BaAl2H2 (P-3m1) by r2SCAN meta-GGA -> mass per unit volume 3.43 g cm⁻³, formation energy ΔEcp relative to the most competing phases -5 meV atom⁻¹, cohesive energy (E_coh) 3.21 eV atom⁻¹, total DOS at the Fermi energy 0.05 per eV per atom
Cs2CdTiSe4 (Imm2) by r2SCAN meta-GGA -> mass per unit volume 4.19 g cm⁻³, formation energy ΔEcp relative to the most competing phases 14 meV atom⁻¹, cohesive energy (E_coh) 3.48 eV atom⁻¹
Bi2MoO6 (Aea2) by r2SCAN meta-GGA -> mass per unit volume 7.99 g cm⁻³, formation energy ΔEcp relative to the most competing phases -18 meV atom⁻¹, cohesive energy (E_coh) 4.77 eV atom⁻¹ [lab value: Bi2MoO6 (koechlinite, Pca21): density = 8.28 g/cm³ (X-ray density)]
ReTa3Hf2 (R-3m, No. 166) by r2SCAN+rVV10 -> mass per unit volume 15.87 g cm⁻³, formation energy ΔEcp relative to the most competing phases 4 meV atom⁻¹, cohesive energy (E_coh) 7.93 eV atom⁻¹, total DOS at the Fermi energy 1.18 per eV per atom
SnCrCsSe4 (Pm, No. 6) by r2SCAN+rVV10 -> mass per unit volume 4.84 g cm⁻³, formation energy ΔEcp relative to the most competing phases 0 meV atom⁻¹, cohesive energy (E_coh) 3.57 eV atom⁻¹
SnLaI5 (Cmcm, No. 63) by r2SCAN+rVV10 -> mass per unit volume 4.84 g cm⁻³, formation energy ΔEcp relative to the most competing phases 91 meV atom⁻¹, cohesive energy (E_coh) 3.28 eV atom⁻¹
TiCoGa (P-62m) by r2SCAN meta-GGA -> mass per unit volume 7.27 g cm⁻³, formation energy ΔEcp relative to the most competing phases 34 meV atom⁻¹, cohesive energy (E_coh) 4.55 eV atom⁻¹
Y3Ir3SiP2 (P-62m) by r2SCAN meta-GGA -> mass per unit volume 10.09 g cm⁻³, formation energy ΔEcp relative to the most competing phases 87 meV atom⁻¹, cohesive energy (E_coh) 6.30 eV atom⁻¹, total DOS at the Fermi energy 0.32 per eV per atom
SnCd3Se5 (C222, No. 21) by r2SCAN+rVV10 -> mass per unit volume 5.51 g cm⁻³, formation energy ΔEcp relative to the most competing phases 16 meV atom⁻¹, cohesive energy (E_coh) 2.95 eV atom⁻¹
BiAgSBr2 (Cmcm, No. 63) by r2SCAN+D4 -> mass per unit volume 6.49 g cm⁻³, formation energy ΔEcp relative to the most competing phases 0 meV atom⁻¹
ordered PdHg0.5Zn0.5 (I4/mmm, No. 139) by r2SCAN meta-GGA -> mass per unit volume 12.57 g cm⁻³, formation energy ΔEcp relative to the most competing phases 61 meV atom⁻¹, cohesive energy (E_coh) 2.89 eV atom⁻¹, total DOS at the Fermi energy 0.22 per eV per atom
LiNbO3-type ScFeO3 by r2SCAN+U -> mass per unit volume 4.54 g cm⁻³, formation energy ΔEcp relative to the most competing phases 31 meV atom⁻¹
RuLi2Si (I4/mmm, No. 139) by DFT (PBEsol) -> mass per unit volume 4.52 g cm⁻³, total DOS at the Fermi energy 0.30 per eV per atom
CrFeLi2O4 (R-3m, No. 166) by r2SCAN+U -> mass per unit volume 4.31 g cm⁻³, formation energy ΔEcp relative to the most competing phases 19 meV atom⁻¹
SnMgNa5Sb (P-6m2, No. 187) by r2SCAN+rVV10 -> mass per unit volume 2.83 g cm⁻³, formation energy ΔEcp relative to the most competing phases 10 meV atom⁻¹, cohesive energy (E_coh) 2.13 eV atom⁻¹
IrRh2H2 (I4/mmm, No. 139) by DFT (PBEsol) -> mass per unit volume 14.46 g cm⁻³, total DOS at the Fermi energy 1.18 per eV per atom